DFT results

potassium monoferrite (No. 33); r2SCAN+U; theoretical density: 3.28 g/cm3; energy relative to competing phases: 6 meV atom⁻¹
BiCdO2F (Pnma); r2SCAN+rVV10; theoretical density: 7.66 g/cm3; energy relative to competing phases: 55 meV atom⁻¹; E_coh per atom: 3.77 eV atom⁻¹
Bi2Sb2Te3 (No. 166); r2SCAN+rVV10; theoretical density: 7.42 g/cm3; E_coh per atom: 2.70 eV atom⁻¹; electronic density of states at the Fermi level N(EF): 0.035 per eV per atom
Pt5AgP (No. 123); r2SCAN+rVV10; theoretical density: 17.21 g/cm3; E_coh per atom: 5.50 eV atom⁻¹; electronic density of states at the Fermi level N(EF): 0.72 per eV per atom
GaSiTe (R-3m); optB86b-vdW; theoretical density: 4.62 g/cm3; energy relative to competing phases: 33 meV atom⁻¹
Cs4BeBiSb (No. 160); r2SCAN+rVV10; theoretical density: 4.11 g/cm3; energy relative to competing phases: 23 meV atom⁻¹; E_coh per atom: 2.24 eV atom⁻¹
CoCrB2O6 (C2/c); r2SCAN+U; theoretical density: 4.57 g/cm3; energy relative to competing phases: 112 meV atom⁻¹
CuInSiTe4 (No. 82); r2SCAN; theoretical density: 5.53 g/cm3; energy relative to competing phases: 16 meV atom⁻¹; E_coh per atom: 3.10 eV atom⁻¹